First-principles data

Si0.5Ge0.5(100)-(2×1), with one Cl on each dimer atom versus amorphous SiO2 with 4.1 OH per nm², initial uptake of AsH3 with no inhibitor, p_precursor = 10 Pa by transition-state theory on r2SCAN+rVV10 (no better than guessing on published processes) (remark: this method missed its lab check on sticking probabilities; first steps on ideal surfaces, not a film's selectivity; one patch of a glass that a learned potential made; the limits are for a further step that takes 1 s or no time; the slab has a lower form; this approach missed its lab check on selectivity) => log10[r_uptake(Cl-terminated SiGe)/r_uptake(SiO2)] at 400 °C (lower bound) 6.9, log10[r_uptake(Cl-terminated SiGe)/r_uptake(SiO2)] at 500 °C (lower bound) 6.0, log10[r_uptake(Cl-terminated SiGe)/r_uptake(SiO2)] at 600 °C (lower bound) 5.3, upper bound on log₁₀[r_uptake(Cl-terminated SiGe)/r_uptake(SiO2)] at T = 400 °C 10.8, upper bound on log₁₀[r_uptake(Cl-terminated SiGe)/r_uptake(SiO2)] at T = 500 °C 9.4, upper bound on log₁₀[r_uptake(Cl-terminated SiGe)/r_uptake(SiO2)] at T = 600 °C 8.3